DFT results

Q: What does r2SCAN meta-GGA give for Sn at the Σ11 (113)[1-10] symmetric tilt grain boundary in bcc Mo (one solute atom per 0.99 nm²) (remark: only its sign was checked against measurements)?
A: The Rice-Wang change in work of separation per solute atom, solute left in its as-cleaved position (negative if embrittling) is -1.16 eV and the segregation-induced change in ideal work of fracture per unit area, solute staying at its as-cleaved site is -0.19 J/m2.

Task: estimate the r2SCAN meta-GGA result for substitutional Ru_Ti at the coincidence-site interface of C54-structure TiSi<sub>2</sub>(001) with 3C-SiC(111) terminated by Si (1 solute per 0.59 nm², 3:7 surface-cell coincidence, twist 10.7°, SiC strain 1.6% and 1%, axes set so that a < b < c) (remark: this method missed its lab check; an idealized interface, with no sites tried inside the SiC).
Answer: Rice-Wang ΔW<sub>sep</sub> per solute, solute retained on the cleaved TiSi<sub>2</sub> surface (< 0 embrittling) 0.40 eV and ΔW<sub>sep</sub> (solute on the TiSi<sub>2</sub> fracture surface) 0.11 J/m2

Q: What does DFT (PBEsol) give for interstitial fluorine at the coincidence-lattice interface between Si-terminated NiSi<sub>2</sub>(111) and Si-terminated 3C-SiC(111) (Γ = 1/1.13 atoms/nm², 9:13 interface supercell, twisted by 13.9°, SiC lattice strained 2.9% and 2.9%) (remark: the same calculation in r2SCAN missed its lab check; an idealized interface, with no sites tried inside the SiC; the conductor would break within itself first; includes a transfer of charge that parted faces wouldn't have)?
A: The Rice-Wang ΔW<sub>sep</sub> per solute, solute retained on the cleaved SiC surface (< 0 embrittling) is -3.07 eV.

Task: estimate the r2SCAN+rVV10 result for Ta at the coincidence interface between Rh(111) and bilayer graphene (a single solute atom per 0.81 nm², 13:16 in-plane cell ratio, misoriented by 13.9°, graphene strained -1.6%/-1.6%) (remark: the same calculation in r2SCAN missed its lab check; an idealized interface, with no sites tried inside the graphene; the host has moments that may be an artifact).
Answer: segregation-induced change in the ideal work of separation per solute atom left on the graphene side (Rice-Wang, negative = embrittling) 9.39 eV and ΔW<sub>sep</sub> per area, solute on the graphene fracture surface 1.86 J/m2